First-principles data

r²SCAN predicts that Fe5As4 (P4mm) has a density of 6.53 g/cm³, an energy above competing phases of 123 meV/atom, a cohesive energy of 3.84 eV/atom and a states at Fermi level of 0.25 per eV per atom.
GGA-PBE predicts that neodymium dioxide (Pa-3, no. 205) has a density of 6.08 g/cm³ and an energy above competing phases of 395 meV/atom.
In the lab, Fe2O3 (hematite, R-3c) shows a density of 5.2 g/cm³ (298 K). r²SCAN gives iron(III) oxide (Cm, no. 8) a density of 4.83 g/cm³.
r²SCAN gives Ca2Au9Zn8 (R-3m, no. 166) a density of 11.66 g/cm³, a cohesive energy of 2.81 eV/atom and a states at Fermi level of 0.30 per eV per atom.
Measurements on Ni2Si (Pnma) find a density of 7.2 g/cm³ (290 K). r²SCAN predicts that dinickel silicide (I4/mmm, no. 139) has a density of 6.63 g/cm³, a cohesive energy of 5.04 eV/atom and a states at Fermi level of 0.39 per eV per atom.
GGA-PBE predicts that NaFeO3 (Pnma) has a density of 4.31 g/cm³, an energy above competing phases of 177 meV/atom, a cohesive energy of 4.25 eV/atom and a states at Fermi level of 0.13 per eV per atom.
When CdV2O6 (C2/m) is measured, the density is 4280 kg/m³. r²SCAN gives brannerite-type CdV2O6 (C2/m) a density of 4.80 g/cm³, an energy above competing phases of -15 meV/atom and a cohesive energy of 5.35 eV/atom.
r²SCAN gives LaScPt2 (Cmcm, no. 63) a density of 11.15 g/cm³, an energy above competing phases of 40 meV/atom, a cohesive energy of 6.09 eV/atom and a states at Fermi level of 0.48 per eV per atom.
r²SCAN predicts that Ag2NiVS4 (P-42c, no. 112) has a density of 4.01 g/cm³, an energy above competing phases of 39 meV/atom and a cohesive energy of 3.90 eV/atom.
r²SCAN+rVV10 gives RbScSe2 (C2/c, no. 15) a density of 3.62 g/cm³, an energy above competing phases of 132 meV/atom and a cohesive energy of 4.35 eV/atom.
r²SCAN gives Nb3Mn2FeB3 (Cmcm, no. 63) a density of 7.25 g/cm³, an energy above competing phases of 28 meV/atom, a cohesive energy of 5.98 eV/atom and a states at Fermi level of 0.33 per eV per atom.
As measured, La2NiO4 (Fmmm) has a density of 7.02 g/cm³ (powder, 298 K, from literature cell parameters, X-ray density). PBE+U gives HTT La2NiO4 a density of 6.86 g/cm³.
r²SCAN predicts that BaHgSn (P6_3/mmc, no. 194) has a density of 7.39 g/cm³ and a states at Fermi level of 0.09 per eV per atom.
r²SCAN gives LiBeAlN2 (P2_1/c, no. 14) a density of 2.60 g/cm³, an energy above competing phases of 46 meV/atom and a cohesive energy of 4.91 eV/atom.
r²SCAN+D4 gives SbXeF7 (P2_1/m, no. 11) a density of 3.62 g/cm³ and an energy above competing phases of 18 meV/atom.
r²SCAN gives NiBe5B (P4/mmm, no. 123) a density of 3.35 g/cm³, an energy above competing phases of 63 meV/atom, a cohesive energy of 4.42 eV/atom and a states at Fermi level of 0.16 per eV per atom.
GGA-PBE predicts that LiNiFeF6 (C2/m, no. 12) has a density of 3.81 g/cm³, an energy above competing phases of 24 meV/atom and a cohesive energy of 4.21 eV/atom.
r²SCAN+rVV10 predicts that tetragonal Rh2MnSb has a density of 10.50 g/cm³, an energy above competing phases of 21 meV/atom, a cohesive energy of 4.99 eV/atom and a states at Fermi level of 0.32 per eV per atom.
Experiment gives MoN (hexagonal) a density of 9.18 g/cm³ (theoretical (full) density). r²SCAN predicts that MoN (Pnma) has a density of 9.08 g/cm³, a cohesive energy of 5.72 eV/atom and a states at Fermi level of 0.35 per eV per atom.
r²SCAN predicts that K2UTcO6 (Fm-3m, no. 225) has a density of 6.17 g/cm³, an energy above competing phases of -20 meV/atom and a cohesive energy of 5.57 eV/atom.
r²SCAN gives Cs2CoBrF3 (P-3m1, no. 164) a density of 4.05 g/cm³, an energy above competing phases of 117 meV/atom and a cohesive energy of 3.74 eV/atom.
r²SCAN+D4 gives GaN2Cl3 (P6_3mc, no. 186) a density of 2.19 g/cm³ and an energy above competing phases of 55 meV/atom.
r²SCAN+rVV10 predicts that LaMn2O5(OH) (Cm, no. 8) has a density of 5.22 g/cm³ and a cohesive energy of 5.45 eV/atom.
GGA-PBE predicts that BaMg2N2 (P-3m1, no. 164) has a density of 4.43 g/cm³, an energy above competing phases of 77 meV/atom and a cohesive energy of 3.65 eV/atom.